Al6As5Sb (Pmm2, orthorhombic), point defect Si_Al (site 1 of 4), 1 in every 12 substituted by r2SCAN -> a-axis lattice constant 4.105 Å, lattice parameter b 12.19 Å, cell length c 5.708 Å, doped-site bond distance d_avg, averaged over the 4 nearest neighbours 2.477 Å, relative change in volume per atom -0.341 %
MnCo4Ni8 (C2/m), (100) surface, 3.9 Å film by PBEsol -> WF 4.55 eV
Bi2Sc2Sr2S (I4/mmm, tetragonal), (100) slab, film thickness 7.3 Å by LDA -> computed E_g 0.00 eV
RhKSe2 (P-3m1, trigonal) by HSE06 (remark: doubtful) -> direction-averaged hole mass m_h (harmonic mean) 1.149 m_e
RuTi3 (Cmcm, orthorhombic), (010) slab, film thickness 17.7 Å by HSE06 (remark: doubtful: it includes the strain energy of another functional's geometry) -> surface energy 2.06 J m⁻²
Ir5Ru4V4 (I4/m, tetragonal), (100) slab, film thickness 9.7 Å by HSE06 (remark: doubtful: it includes the strain energy of another functional's geometry) -> surface energy 3.39 J m⁻²
As3SbSe2Te4 (Cm, monoclinic) by HSE06+D3 -> crystal density 6.253 g/cm3, mean distance to the closest neighbouring atom 2.655 Å
AlSCl, freestanding sheet by HSEsol (remark: doubtful) -> ionization potential (IP) 8.79 eV